Calculated properties

When an O atom (bonded to 1 Ga and 3 Zn; 3.13 Å from the defect) at an O vacancy holding one H (charge +1; as H on metal; the missing O was bonded to 1 Ga and 3 Zn; nearest metals Zn at 1.9 Å, Zn at 1.9 Å, Ga at 2.0 Å, Zn at 2.4 Å and Zn at 3.7 Å) in gallium zinc oxide (amorphous, 1 Ga per 1 Zn) is calculated with r2SCAN meta-GGA (remark: such values missed their lab check; a learned potential made the glass), the quadrupole coupling C_Q of ¹⁷O is 1.36 MHz and the field-gradient asymmetry η is 0.67.
We ran LAK on r2SCAN geometries on an O atom (bonded to 2 In and 2 Ga; 3.99 Å from the defect) at interstitial H (charge -1; as a hydroxyl; nearest metals In at 2.4 Å, Ga at 2.6 Å, In at 2.6 Å, In at 2.7 Å and In at 2.8 Å) in indium gallium oxide (amorphous, 3 In per 1 Ga) (remark: such values missed their lab check; a learned potential made the glass; it may ionize in a larger cell; metals trap two of the electrons, and in HSE06 such forms are almost never as stable as charge +1) and found that its quadrupole coupling C_Q of ¹⁷O is -2.72 MHz.